DFT results

monoclinic HfO2 (space group P21/c), F on O's site next to interstitial H, charge -1, spin 1/2, on the O site with 3 Hf at a mean 2.08 Å, about C1 symmetry, nucleus: Hf with 6 O at 2.10 to 2.20 Å and 1 F at 2.19 Å, with the most spin by HSE06 (remark: hardly checked against measurements for such a metal; this charge is never the stable one; the orbital term is left out, and may be large; the isotropic part lacks core polarization) => ¹⁷⁷Hf isotropic hyperfine parameter a_iso -8.48 MHz, axial part (A∥ − A_iso)/2 of the ¹⁷⁷Hf hyperfine tensor 6.82 MHz